Calculated properties

compound, space group, system, method, remark, result
Hf2VMoGa2, P-4m2, -, GGA-PBEsol, -, lowest Γ-point phonon frequency excluding acoustic modes (imaginary reported as negative) 94.03 cm-1
SiGe, Imm2, ε_biax = -2.4% in the (001) plane, HSE, -, theoretical minimum direct band gap 1.131 eV; elastic strain energy 14.34 meV/atom; mean in-plane normal stress in the tension-positive convention -4.199 GPa
Al2MgSe4, I-42m, ε_biax = -1.5% in the (001) plane, r²SCAN, -, elastic strain energy 3.167 meV/atom; mean in-plane normal stress in the tension-positive convention -1.368 GPa
AlPOSe3, P1, -, HSE, doubtful: it includes the strain energy of another functional's geometry, E_form -1.0 eV/atom
RuTa, Pnma, -, r2SCAN+SOC, -, E_form -0.3 eV/atom
Zr3NbC4, Pmmm, -, HSE, doubtful: it includes the strain energy of another functional's geometry, E_form -0.9 eV/atom
HgPb3Te4, C2/m, -, PET-OMAD-S (machine-learned potential), -, bulk elastic modulus 43 GPa
BiTe3, P4/mmm, -, N12-SX, -, ⟨v_F⟩ 13.97 10⁵ m/s
ScPdSi, P-6m2, -, r²SCAN, -, c-axis resistivity scaling figure of merit (ρ_0λ) 12.26 10⁻¹⁶ Ω m²
strontium indate, Cmcm, -, HSE06+BSE, -, n(589 nm) with excitonic effects 2.187
BaRaSe2, R-3m, -, GGA-PBEsol, -, lowest Γ-point phonon frequency excluding acoustic modes (imaginary reported as negative) 63.00 cm-1; average high-frequency dielectric constant 5.412; static refractive index n(0) averaged over directions 2.326; refractive index difference n_e − n_o 0.003
Zn2Cd2CaTe5, R3m, "ε_[0001] = +1.5%, uniaxial", GGA-PBEsol, -, "elastic strain energy 1.348 meV/atom; σ (uniaxial, tension positive) 0.880 GPa"